Calculated properties

CCSD(T)//ωB97X-D3(BJ) predicts that the reaction Ni(CO)2(PH3)(g) + e⁻ → Ni(CO)(PH3)⁺(g) + CO(g) + 2e⁻ (remark: not checked against measurements; some of this molecule's thresholds have a large triples correction) has a thermochemical threshold energy at 0 K of 8.59 eV.